Simulation summary

amorphous Hf37Al33La30 oxide by r2SCAN with HSE06's shift (remark: a learned potential made the glass) → computed optical gap E_opt from Tauc extrapolation 5.70 eV, optical constant n at 633 nm 1.954
a-NbLaOx (Nb:La = 67:33) by r2SCAN with HSE06's shift (remark: a learned potential made the glass) → computed optical gap E_opt from Tauc extrapolation 4.45 eV, optical constant n at 633 nm 2.125
a-Ge–As–Se (40 at.% Ge, 26 at.% As and 34 at.% Se) by r2SCAN with HSE06's shift (remark: a learned potential made the glass; this method failed a lab check: Tauc gap, between like materials) → computed optical gap E_opt from Tauc extrapolation 0.718 eV
a-Ge–Sb–Se (31 at.% Ge, 22 at.% Sb and 47 at.% Se) by r2SCAN with HSE06's shift (remark: a learned potential made the glass; this method failed a lab check: Tauc gap, between like materials) → computed optical gap E_opt from Tauc extrapolation 0.652 eV
amorphous Si75Zn14Mg11 oxide by r2SCAN with HSE06's shift (remark: a learned potential made the glass) → computed optical gap E_opt from Tauc extrapolation 5.34 eV, optical constant n at 633 nm 1.532
amorphous aluminum hafnium strontium oxide (Hf/(Al+Hf+Sr) = 0.17, Sr/(Al+Hf+Sr) = 0.06) by r2SCAN with HSE06's shift (remark: a learned potential made the glass) → computed optical gap E_opt from Tauc extrapolation 5.99 eV, optical constant n at 633 nm 1.765
a-ZrGaTaOx (Zr:Ga:Ta = 65:19:16) by r2SCAN with HSE06's shift (remark: a learned potential made the glass) → computed optical gap E_opt from Tauc extrapolation 4.93 eV, optical constant n at 633 nm 2.169
amorphous Si72K28 oxide by r2SCAN with HSE06's shift (remark: a learned potential made the glass) → computed optical gap E_opt from Tauc extrapolation 6.36 eV, optical constant n at 633 nm 1.472
a-Hf-Sc-Zr-O-N (cation ratio Hf:Sc:Zr = 44:32:24, N/(N+O) = 0.11) by r2SCAN with HSE06's shift (remark: a learned potential made the glass) → computed optical gap E_opt from Tauc extrapolation 4.23 eV, optical constant n at 633 nm 2.226
amorphous Sb44P5Se27Te24 by r2SCAN with HSE06's shift (remark: a learned potential made the glass; this method failed a lab check: Tauc gap, between like materials) → computed optical gap E_opt from Tauc extrapolation 0.815 eV
amorphous zirconium tantalum silicon oxide (Ta/(Zr+Ta+Si) = 0.09, Si/(Zr+Ta+Si) = 0.06) by r2SCAN with HSE06's shift (remark: a learned potential made the glass) → computed optical gap E_opt from Tauc extrapolation 5.01 eV, optical constant n at 633 nm 2.171
amorphous bismuth lanthanum oxide (Bi0.52La0.48O1.5) by r2SCAN with HSE06's shift (remark: a learned potential made the glass) → computed optical gap E_opt from Tauc extrapolation 3.23 eV, optical constant n at 633 nm 2.227
amorphous Sb35Ge8Se57 by r2SCAN with HSE06's shift (remark: a learned potential made the glass; this method failed a lab check: Tauc gap, between like materials) → computed optical gap E_opt from Tauc extrapolation 1.18 eV
a-Al-Y-Si-O-N (cation ratio Al:Y:Si = 38:32:30, N/(N+O) = 0.13) by r2SCAN with HSE06's shift (remark: a learned potential made the glass) → computed optical gap E_opt from Tauc extrapolation 5.09 eV, optical constant n at 633 nm 1.793
a-Si–Se (27 at.% Si and 73 at.% Se) by r2SCAN with HSE06's shift (remark: a learned potential made the glass; this method failed a lab check: Tauc gap, between like materials) → computed optical gap E_opt from Tauc extrapolation 2.07 eV
amorphous Al76Ba14Hf10 oxide by r2SCAN with HSE06's shift (remark: a learned potential made the glass) → computed optical gap E_opt from Tauc extrapolation 5.95 eV, optical constant n at 633 nm 1.721